crystal  system  functional  remark  result
Al(N(CH3)2)2Cp adsorbed on Al/Cu-terminated η2-CuAl(001) (axes b < c < a)  -  detailed balance with unit sticking on rev-vdW-DF2  this method missed its lab check on binding energies; an adsorbate's ring lies on the surface, and has nearly left its metal  log10 of the desorption rate constant in s⁻¹ (200 °C) -11.7; log10 of the desorption rate constant in s⁻¹ (300 °C) -5.8; log10 of the desorption rate constant in s⁻¹ (400 °C) -1.7
SiHF3 adsorbed on Si-terminated ZrSi2(021) (axes c < a < b)  -  detailed balance with unit sticking on optB88-vdW//rev-vdW-DF2  the same calculation in rev-vdW-DF2 missed its lab check on binding energies  log10 of the desorption rate constant in s⁻¹ (200 °C) 12.6; log10 of the desorption rate constant in s⁻¹ (300 °C) 13.0; log10 of the desorption rate constant in s⁻¹ (400 °C) 13.1
cyclo[CH2CH2CH2CH2CH2CH2] adsorbed on the mixed Si/Ti termination of C54-TiSi2(131), axes labelled a < b < c  -  detailed balance with unit sticking on optB88-vdW//rev-vdW-DF2  the same calculation in rev-vdW-DF2 missed its lab check on binding energies  log10 of the desorption rate constant in s⁻¹ (200 °C) 6.9; log10 of the desorption rate constant in s⁻¹ (300 °C) 8.4; log10 of the desorption rate constant in s⁻¹ (400 °C) 9.4
Al(C2H5)2Cl adsorbate on the aluminum-terminated (001) face of θ-CuAl2  -  detailed balance with unit sticking on r2SCAN+rVV10//rev-vdW-DF2  the same calculation in rev-vdW-DF2 missed its lab check on binding energies  log10 of the desorption rate constant in s⁻¹ (200 °C) 0.8
Hacac adsorbed on Ni/Si-terminated NiSi(010) (axes b < a < c)  Hacac: acetylacetone (enol)  detailed balance with unit sticking on optB88-vdW//rev-vdW-DF2  the same calculation in rev-vdW-DF2 missed its lab check on binding energies  log10 of the desorption rate constant in s⁻¹ (200 °C) -3.8; log10 of the desorption rate constant in s⁻¹ (300 °C) 0.3; log10 of the desorption rate constant in s⁻¹ (400 °C) 3.2
Ir(C2H4)2Cp adsorbed on Ir(100)  -  detailed balance with unit sticking on rev-vdW-DF2  this method missed its lab check on binding energies  log10 of the desorption rate constant in s⁻¹ (200 °C) 0.5; log10 of the desorption rate constant in s⁻¹ (300 °C) 3.5; log10 of the desorption rate constant in s⁻¹ (400 °C) 5.5
cyclo[CH(CH2CH3)CH2CH2CH2CH2]* on Al/Ru-terminated RuAl(110)  -  detailed balance with unit sticking on rev-vdW-DF2  this method missed its lab check on binding energies  log10 of the desorption rate constant in s⁻¹ (200 °C) 6.6; log10 of the desorption rate constant in s⁻¹ (300 °C) 8.5; log10 of the desorption rate constant in s⁻¹ (400 °C) 9.8
Al(N(CH3)2)2(Me-AMD) adsorbed on the Al/Ir-terminated IrAl(110) surface  Me-amd: N,N'-dimethylacetamidinate  detailed balance with unit sticking on r2SCAN+rVV10//rev-vdW-DF2  the same calculation in rev-vdW-DF2 missed its lab check on binding energies  log10 of the desorption rate constant in s⁻¹ (400 °C) 0.6
AlH2F/NiAl(100) (Al-terminated)  -  detailed balance with unit sticking on rev-vdW-DF2  this method missed its lab check on binding energies  log10 of the desorption rate constant in s⁻¹ (200 °C) -10.0; log10 of the desorption rate constant in s⁻¹ (300 °C) -5.3; log10 of the desorption rate constant in s⁻¹ (400 °C) -2.1
SiCl3CH3 on Co(0001)  -  detailed balance with unit sticking on rev-vdW-DF2  this method missed its lab check on binding energies  log10 of the desorption rate constant in s⁻¹ (200 °C) 11.5; log10 of the desorption rate constant in s⁻¹ (300 °C) 12.2; log10 of the desorption rate constant in s⁻¹ (400 °C) 12.6
BCl3 on Rh(100)  -  detailed balance with unit sticking on optB88-vdW//rev-vdW-DF2  the same calculation in rev-vdW-DF2 missed its lab check on binding energies  log10 of the desorption rate constant in s⁻¹ (200 °C) 0.4; log10 of the desorption rate constant in s⁻¹ (300 °C) 3.1; log10 of the desorption rate constant in s⁻¹ (400 °C) 5.0
Al(CH3CH(CH2)CH3)F2* on D0₂₃-ZrAl3(110) (Al-terminated)  -  detailed balance with unit sticking on r2SCAN+rVV10//rev-vdW-DF2  the same calculation in rev-vdW-DF2 missed its lab check on binding energies  log10 of the desorption rate constant in s⁻¹ (200 °C) -7.0; log10 of the desorption rate constant in s⁻¹ (300 °C) -2.7; log10 of the desorption rate constant in s⁻¹ (400 °C) 0.4
AlClF2 adsorbed on Al-terminated Ni2Al3(10-11)  -  detailed balance with unit sticking on r2SCAN+rVV10//rev-vdW-DF2  the same calculation in rev-vdW-DF2 missed its lab check on binding energies  log10 of the desorption rate constant in s⁻¹ (200 °C) -12.1; log10 of the desorption rate constant in s⁻¹ (300 °C) -7.1; log10 of the desorption rate constant in s⁻¹ (400 °C) -3.5
HfI3 adsorbed on HfN(100) exposing both Hf and N atoms  -  detailed balance with unit sticking on optB88-vdW//rev-vdW-DF2  the same calculation in rev-vdW-DF2 missed its lab check on binding energies  log10 of the desorption rate constant in s⁻¹ (200 °C) -31.1; log10 of the desorption rate constant in s⁻¹ (300 °C) -22.6; log10 of the desorption rate constant in s⁻¹ (400 °C) -16.6
cyclo[CH2CH2CH2CH2CH2] adsorbate on the Si-terminated (110) surface of Mo5Si3  -  detailed balance with unit sticking on rev-vdW-DF2  this method missed its lab check on binding energies  log10 of the desorption rate constant in s⁻¹ (200 °C) 11.3; log10 of the desorption rate constant in s⁻¹ (300 °C) 12.0; log10 of the desorption rate constant in s⁻¹ (400 °C) 12.4
BF3 adsorbed on Pt(111)  -  detailed balance with unit sticking on rev-vdW-DF2  this method missed its lab check on binding energies  log10 of the desorption rate constant in s⁻¹ (200 °C) 12.8; log10 of the desorption rate constant in s⁻¹ (300 °C) 13.0; log10 of the desorption rate constant in s⁻¹ (400 °C) 13.1
Ni(iPr-dad)2 adsorbed on Ni(111)  iPr-dad: 1,4-diisopropyl-1,4-diazabutadiene  detailed balance with unit sticking on r2SCAN+rVV10//rev-vdW-DF2  the same calculation in rev-vdW-DF2 missed its lab check on binding energies  log10 of the desorption rate constant in s⁻¹ (200 °C) -17.2; log10 of the desorption rate constant in s⁻¹ (300 °C) -10.4; log10 of the desorption rate constant in s⁻¹ (400 °C) -5.6
Mo(C6H6)2 on Mo(321)  -  detailed balance with unit sticking on optB88-vdW//rev-vdW-DF2  the same calculation in rev-vdW-DF2 missed its lab check on binding energies; an adsorbate's ring lies on the surface, and has nearly left its metal  log10 of the desorption rate constant in s⁻¹ (200 °C) -37.8; log10 of the desorption rate constant in s⁻¹ (300 °C) -28.3; log10 of the desorption rate constant in s⁻¹ (400 °C) -21.6
SiH3Br(ads) on the mixed Sc–Si termination of ScSi(010) (unit cell edges c < a < b)  -  detailed balance with unit sticking on optB88-vdW//rev-vdW-DF2  the same calculation in rev-vdW-DF2 missed its lab check on binding energies; some starts fell apart, so it may be short-lived  log10 of the desorption rate constant in s⁻¹ (200 °C) -2.4; log10 of the desorption rate constant in s⁻¹ (300 °C) 0.8; log10 of the desorption rate constant in s⁻¹ (400 °C) 3.1
CH3C(CH2)NH2 adsorbed on CoSi2(110) exposing both Co and Si atoms  -  detailed balance with unit sticking on optB88-vdW//rev-vdW-DF2  the same calculation in rev-vdW-DF2 missed its lab check on binding energies  log10 of the desorption rate constant in s⁻¹ (200 °C) 1.1; log10 of the desorption rate constant in s⁻¹ (300 °C) 4.2; log10 of the desorption rate constant in s⁻¹ (400 °C) 6.3
Si-terminated HfSi(210) slab with SiBr3Cl adsorbed (bulk axes b < c < a)  -  detailed balance with unit sticking on optB88-vdW//rev-vdW-DF2  the same calculation in rev-vdW-DF2 missed its lab check on binding energies  log10 of the desorption rate constant in s⁻¹ (200 °C) 7.2; log10 of the desorption rate constant in s⁻¹ (300 °C) 8.8; log10 of the desorption rate constant in s⁻¹ (400 °C) 9.9
Mo(PF3)6* on the Mo/N-terminated β-Mo2N(001) surface  -  detailed balance with unit sticking on rev-vdW-DF2  this method missed its lab check on binding energies  log10 of the desorption rate constant in s⁻¹ (200 °C) 12.0; log10 of the desorption rate constant in s⁻¹ (300 °C) 12.8; log10 of the desorption rate constant in s⁻¹ (400 °C) 13.4
C6H6 adsorbed on the (110) facet of tetragonal-phase MoSi2 terminated by molybdenum and silicon  -  detailed balance with unit sticking on optB88-vdW//rev-vdW-DF2  the same calculation in rev-vdW-DF2 missed its lab check on binding energies  log10 of the desorption rate constant in s⁻¹ (200 °C) 7.3; log10 of the desorption rate constant in s⁻¹ (300 °C) 8.6; log10 of the desorption rate constant in s⁻¹ (400 °C) 9.6